First-principles data

compound  system  method  remark  result
an isolated pair of neutral Si and Cr atoms  lowest electronic state found, relative to the separate atoms  scalar-relativistic Hartree-Fock  not checked against measurements  pair potential V(r) at r = 0.15 Å 11468.0 eV; pair potential V(r) at r = 0.2 Å 6559.8 eV; pair potential V(r) at r = 0.25 Å 4178.6 eV; pair potential V(r) at r = 0.3 Å 2812.9 eV; pair potential V(r) at r = 0.35 Å 1906.0 eV; pair potential V(r) at r = 0.4 Å 1332.2 eV
B–Ar pair (neutral atoms, isolated)  lowest state found, E(AB) − E(A) − E(B)  scalar-relativistic CCSD(T)  not checked against measurements  pair potential V(r) at r = 0.3 Å 966.5 eV; pair potential V(r) at r = 0.35 Å 673.0 eV; pair potential V(r) at r = 0.4 Å 483.6 eV; pair potential V(r) at r = 0.45 Å 359.0 eV; pair potential V(r) at r = 0.5 Å 275.1 eV; pair potential V(r) at r = 0.6 Å 174.0 eV
an isolated pair of neutral As and Pt atoms  lowest electronic state found, relative to the separate atoms  scalar-relativistic CCSD(T)  not checked against measurements  pair potential V(r) at r = 0.5 Å 3062.3 eV; pair potential V(r) at r = 0.6 Å 1600.7 eV; pair potential V(r) at r = 0.7 Å 896.0 eV; pair potential V(r) at r = 0.8 Å 533.5 eV; pair potential V(r) at r = 0.9 Å 329.2 eV; pair potential V(r) at r = 1 Å 205.9 eV
V–Mn pair (neutral atoms, isolated)  lowest state found, E(AB) − E(A) − E(B)  scalar-relativistic ωB97M-V  not checked against measurements  pair potential V(r) at r = 0.2 Å 10697.7 eV; pair potential V(r) at r = 0.25 Å 6557.3 eV; pair potential V(r) at r = 0.3 Å 4193.6 eV; pair potential V(r) at r = 0.35 Å 2811.5 eV; pair potential V(r) at r = 0.4 Å 1974.5 eV; pair potential V(r) at r = 0.45 Å 1439.9 eV
Ba–Pt pair (neutral atoms, isolated)  lowest state found, E(AB) − E(A) − E(B)  scalar-relativistic Hartree-Fock  not checked against measurements; lacks spin-orbit coupling, which matters here  pair potential V(r) at r = 2 Å 2.021 eV; pair potential V(r) at r = 2.2 Å -0.107 eV
Na–La pair (neutral atoms, isolated)  lowest state found, E(AB) − E(A) − E(B)  scalar-relativistic r²SCAN  not checked against measurements  pair potential V(r) at r = 0.5 Å 1142.1 eV; pair potential V(r) at r = 0.6 Å 672.9 eV; pair potential V(r) at r = 0.7 Å 408.1 eV; pair potential V(r) at r = 0.8 Å 248.9 eV
Rh–Cd pair (neutral atoms, isolated)  lowest state found, E(AB) − E(A) − E(B)  scalar-relativistic r²SCAN  not checked against measurements  pair potential V(r) at r = 1.4 Å 41.67 eV; pair potential V(r) at r = 1.5 Å 26.95 eV; pair potential V(r) at r = 1.6 Å 17.18 eV; pair potential V(r) at r = 1.8 Å 6.517 eV; pair potential V(r) at r = 2 Å 1.813 eV; pair potential V(r) at r = 2.2 Å -0.118 eV
Zr–Tl pair (neutral atoms, isolated)  lowest state found, E(AB) − E(A) − E(B)  scalar-relativistic PBE0  not checked against measurements  pair potential V(r) at r = 0.35 Å 10875.5 eV; pair potential V(r) at r = 0.4 Å 7491.5 eV; pair potential V(r) at r = 0.45 Å 5241.3 eV; pair potential V(r) at r = 0.5 Å 3740.9 eV; pair potential V(r) at r = 0.6 Å 2053.6 eV; pair potential V(r) at r = 0.7 Å 1204.9 eV
F–Fe pair (neutral atoms, isolated)  lowest state found, E(AB) − E(A) − E(B)  scalar-relativistic CCSD(T)  not checked against measurements  pair potential V(r) at r = 1.5 Å -3.019 eV
S–Zn pair (neutral atoms, isolated)  lowest state found, E(AB) − E(A) − E(B)  scalar-relativistic LDA  not checked against measurements  pair potential V(r) at r = 1.8 Å -1.738 eV; pair potential V(r) at r = 2 Å -2.294 eV
N–Sb pair (neutral atoms, isolated)  lowest state found, E(AB) − E(A) − E(B)  scalar-relativistic r²SCAN  not checked against measurements  pair potential V(r) at r = 1 Å 63.25 eV; pair potential V(r) at r = 1.1 Å 38.56 eV; pair potential V(r) at r = 1.2 Å 21.84 eV; pair potential V(r) at r = 1.3 Å 11.04 eV; pair potential V(r) at r = 1.4 Å 4.311 eV; pair potential V(r) at r = 1.5 Å 0.309 eV
Ca–Ru pair (neutral atoms, isolated)  lowest state found, E(AB) − E(A) − E(B)  scalar-relativistic PBE0  not checked against measurements  pair potential V(r) at r = 0.6 Å 883.1 eV; pair potential V(r) at r = 0.7 Å 523.0 eV; pair potential V(r) at r = 0.8 Å 303.3 eV; pair potential V(r) at r = 0.9 Å 178.7 eV; pair potential V(r) at r = 1 Å 107.9 eV; pair potential V(r) at r = 1.1 Å 66.17 eV